Computed values

Task: estimate the DFT-r2SCAN result for interstitial Ar in Ru2Al3 (space group I4/mmm) (most stable site, Ar next to 2 Al and 4 Ru, host Al displaced off the lattice sites) (remark: rough, from a coarse k-mesh).
Answer: relaxation volume 26.3 Å³

Q: What does DD-r2SCAN give for a Si-on-C antisite defect paired with interstitial C in 4H-SiC (space group P63mc) (in its lowest form at each charge) (remark: not checked against measurements)?
A: The relaxation volume of the defect with charge 0 is 23.5 Å³, the strain derivative of the formation energy in charge state 0 under tensile biaxial strain in the (001) plane is -860 meV/%, the strain derivative of the defect formation energy for uniaxial stress along [100] (tensile strain positive), charge state 0, minimum over defect orientations is -422 meV/% and the highest slope of formation energy vs. tensile strain among defect orientations, uniaxial stress along [100], charge 0 is -192 meV/%.

Q: What does DFT-PBEsol give for substitutional Be in Ag (space group Fm-3m) (remark: this method missed its lab check)?
A: The relaxation volume is -6.1 Å³, the biaxial strain coefficient of the formation energy, (111) plane, tensile strain positive is 51 meV/% and the dE_f/dε (uniaxial stress ∥ [100], tensile ε > 0) is 7 meV/%.

Q: What does DFT-HSE06 give for substitutional In on the Hf site paired with substitutional In on the Hf site in monoclinic HfO2 (in its lowest form at each charge) (remark: the pair may not be bound; not checked against measurements)?
A: The charge-state -2 relaxation volume, Fermi level pinned to the valence band edge is 7.6 Å³, the V_rel (q = -2, EF = CBM) is 7.5 Å³, the strain derivative of the defect formation energy, dE_f/dε, for biaxial tension in the (001) plane, q = -2, EF at the VBM is -161 meV/% and the strain derivative of the defect formation energy under uniaxial tension along [100], charge state -2, Fermi level at the VBM is -115 meV/%.

Q: What does DD-r2SCAN give for substitutional B on the Ga site paired with substitutional In on the Ga site in α-GaN (in its lowest form at each charge) (remark: not checked against measurements)?
A: The charge-state +1 relaxation volume, Fermi level pinned to the valence band edge is 1.1 Å³, the V_rel (q = +1, EF = CBM) is 7.1 Å³, the strain derivative of the defect formation energy, dE_f/dε, for biaxial tension in the (001) plane, q = +1, EF at the VBM is 66 meV/%, the strain sensitivity of the defect formation energy under [100] uniaxial tensile stress, signed minimum over orientations (q = +1, Fermi level at VBM) is 6 meV/% and the strain coefficient of the formation energy (tension positive) for uniaxial loading along [100] with free lateral relaxation, most positive over orientations, charge +1, Fermi level at EV is 31 meV/%.

Q: What does DFT-HSE06 give for S on C's site next to a vacancy of C in C (space group Fd-3m) (in its lowest form at each charge)?
A: The relaxation volume of the defect with charge 0 is 1.0 Å³, the strain derivative of the formation energy in charge state 0 under tensile biaxial strain in the (001) plane is -49 meV/%, the strain derivative of the defect formation energy for uniaxial stress along [110] (tensile strain positive), charge state 0, minimum over defect orientations is -189 meV/% and the highest slope of formation energy vs. tensile strain among defect orientations, uniaxial stress along [110], charge 0 is 140 meV/%.

Task: estimate the DFT-r2SCAN result for interstitial Cl diffusion in HfN (space group Fm-3m) (at rest Cl takes a site of N and pushes that atom out, at the highest saddle for diffusion in three dimensions, Cl next to 4 N and 4 Hf, host N displaced off the lattice sites) (remark: rough, from a coarse k-mesh).
Answer: relaxation volume 26.9 Å³

Task: estimate the DFT-HSE06 result for Si on B's site next to a vacancy of N in BN (space group F-43m) (in its lowest form at each charge) (remark: not checked against measurements).
Answer: charge-state +2 relaxation volume, Fermi level pinned to the valence band edge 5.0 Å³, V_rel (q = +2, EF = CBM) 6.1 Å³, strain derivative of the defect formation energy, dE_f/dε, for biaxial tension in the (001) plane, q = +2, EF at the VBM -197 meV/%, strain sensitivity of the defect formation energy under [110] uniaxial tensile stress, signed minimum over orientations (q = +2, Fermi level at VBM) -147 meV/% and strain coefficient of the formation energy (tension positive) for uniaxial loading along [110] with free lateral relaxation, most positive over orientations, charge +2, Fermi level at EV -52 meV/%

Q: What does DFT-r2SCAN give for P at a vacancy trap on the Al sublattice of AlOs (space group Pm-3m) (P next to 8 Os and 6 Al) (remark: rough, from a coarse k-mesh)?
A: The relaxation volume is -2.9 Å³.

Q: What does DFT-r2SCAN give for interstitial Ga in rhombohedral AlLaO3 (space group R-3c) (in the lowest form on its migration path) (remark: rough, as the host's stress is far from linear; a rival form or path lies close; not checked against measurements)?
A: The charge-state +1 relaxation volume, Fermi level pinned to the valence band edge is 22.8 Å³ and the V_rel (q = +1, EF = CBM) is 21.9 Å³.

Q: What does DD-r2SCAN give for substitutional S on the O site paired with an O vacancy defect in β-Ga2O3 (space group C2/m) (in its lowest form at each charge) (remark: the pair may not be bound; not checked against measurements)?
A: The charge-state +4 relaxation volume, Fermi level pinned to the valence band edge is 15.1 Å³, the V_rel (q = +4, EF = CBM) is 43.8 Å³, the strain derivative of the defect formation energy, dE_f/dε, for biaxial tension in the (001) plane, q = +4, EF at the VBM is -59 meV/% and the strain derivative of the defect formation energy under uniaxial tension along [100], charge state +4, Fermi level at the VBM is 53 meV/%.

Q: What does DD-r2SCAN give for La on Al's site next to Zr on Al's site in α-Al2O3 (space group R-3c) (in its lowest form at each charge) (remark: not checked against measurements)?
A: The charge-state +1 relaxation volume, Fermi level pinned to the valence band edge is 28.8 Å³, the V_rel (q = +1, EF = CBM) is 36.8 Å³, the strain derivative of the defect formation energy, dE_f/dε, for biaxial tension in the (001) plane, q = +1, EF at the VBM is -896 meV/% and the strain derivative of the defect formation energy under uniaxial tension along [100], charge state +1, Fermi level at the VBM is -316 meV/%.

Task: estimate the DFT-r2SCAN result for substitutional F on the O site paired with substitutional Zr on the Si site in alpha-quartz SiO2 (in its lowest form at each charge) (remark: not checked against measurements).
Answer: charge-state +1 relaxation volume, Fermi level pinned to the valence band edge 10.5 Å³, V_rel (q = +1, EF = CBM) 25.4 Å³, strain derivative of the defect formation energy, dE_f/dε, for biaxial tension in the (001) plane, q = +1, EF at the VBM -48 meV/%, strain sensitivity of the defect formation energy under [100] uniaxial tensile stress, signed minimum over orientations (q = +1, Fermi level at VBM) -62 meV/% and strain coefficient of the formation energy (tension positive) for uniaxial loading along [100] with free lateral relaxation, most positive over orientations, charge +1, Fermi level at EV 24 meV/%

Task: estimate the DFT-PBEsol result for interstitial Mo in zinc blende GaAs (in the lowest form on its migration path) (remark: the same calculation in r2SCAN missed its lab check).
Answer: relaxation volume of the defect with charge 0 6.1 Å³

Q: What does DD-r2SCAN give for N on O's site next to N on O's site in Si2N2O (space group Cmc21) (in its lowest form at each charge) (remark: not checked against measurements)?
A: The charge-state +1 relaxation volume, Fermi level pinned to the valence band edge is 8.1 Å³ and the V_rel (q = +1, EF = CBM) is 18.3 Å³.

Task: estimate the DFT-r2SCAN result for substitutional C on the As site paired with substitutional Sn on the In site in CuAu-I ordered In0.5Ga0.5As (an ordered alloy, in its lowest form at each charge) (remark: not checked against measurements).
Answer: relaxation volume of the defect with charge 0 -29.0 Å³, strain derivative of the formation energy in charge state 0 under tensile biaxial strain in the (001) plane 108 meV/%, minimum strain derivative of the defect formation energy over orientations, uniaxial tension along [100] of the tetragonal cell, charge state 0 44 meV/% and maximum strain derivative of the defect formation energy over orientations, uniaxial tension along [100] of the tetragonal cell, charge state 0 62 meV/%